Simulation summary

With SCAN+rVV10, we obtain for the point defect Ca_Mg⁰ in Ca₄Mg₃ (space group R3̄) (Ca-rich limit, 28-atom supercell) (remark: doubtful: it includes the strain energy of another functional's geometry) a defect formation energy of 0.24 eV. With r2SCAN+rVV10, we obtain for the (010) facet of GeNb₂Ni₂Si (space group Pmc2₁) (14.2 Å slab) a surface energy of 2.75 J/m². Calculations on the point defect As_Sb (site 5 of 6) in AlGa₅Sb₆ (space group Pm) (substituted fraction x = 1/12) with HSEsol yield a calculated widest gap near the Fermi level of 0.489 eV and a calculated gap between filled and empty levels of 0.489 eV. With N12, we obtain for the (001) facet of GeNiV (space group P2₁/m) (13.4 Å slab) (remark: doubtful: it includes the strain energy of another functional's geometry) a surface energy of 2.90 J/m². Calculations on an isolated sheet of GeSe₁₀Sn₄ (space group C2/m) (layer count 2) with LDA yield a calculated smallest direct gap of 0.350 eV. With r2SCAN+rVV10, we obtain for the point defect v_In⁰ (site 1 of 2) in Cl₆In₂NaSc (space group R3) (30-atom supercell) a net spin moment of the cell of 1 μB and a largest spin moment on one atom of 0.397 μB. Calculations on the (100) facet of Ag₅Cu₃ (space group I4mm) (5.9 Å slab) with r2SCAN+SOC yield a work function of 4.33 eV. Calculations on the (10-10) surface of ZrCrGe (space group P-62m) (11.7 Å film) with r²SCAN (remark: doubtful: it includes the strain energy of another functional's geometry) yield a surface energy of 2.26 J/m². With r²SCAN, we obtain for the point defect v_As⁰ (site 5 of 5) in Al₃As₄In (space group P4̄m2) (32-atom supercell) a mean outward shift of the defect site's first shell of neighbours of -0.131 Å and a largest shift of a host atom of 0.906 Å. With HISS, we obtain for an isolated sheet of Nb₂S₆Se₄Sn₃ (space group Cm) (layer count 2) a calculated band gap of 0.52 eV. Calculations on the point defect Ru_Cu in Ba₂CuO₃ (space group Immm) (substituted fraction x = 1/5) with r²SCAN yield a lattice constant a of 3.794 Å, a lattice constant b of 4.224 Å, a lattice constant c of 13.04 Å, a mean distance from the doped site to its 4 nearest neighbours of 1.949 Å and a change in volume per atom of 2.302 %. With PBEsol, we obtain for a neutral N vacancy (next to 4 Ge) in HfGe4SiN8 (space group R3m) (28-atom cell, from the pure elements) a defect formation energy of 2.57 eV. Calculations on the point defect O_N (next to 2 Hf and 4 Ti) in C₂HfN₂Ti₇ (space group Pmm2) (substituted fraction x = 1/6) with PBEsol yield a density of states within about 0.4 eV of the Fermi level of 0.572 states/eV per atom. With SevenNet-l3i5 (machine-learned potential), we obtain for the point defect v_H⁰ in Ba₂H₆Os (space group Fm3̄m) (36-atom supercell, elemental reference states) a defect formation energy of 1.08 eV. Calculations on the (100) facet of GaRhV₂ (space group I4/mmm) (4.1 Å slab) with PET-OMat-S (machine-learned potential) yield a surface energy of 1.89 J/m². With HISS, we obtain for the (010) facet of AgK₂S₄V (space group Fddd) (12.8 Å slab) a calculated band gap of 2.29 eV.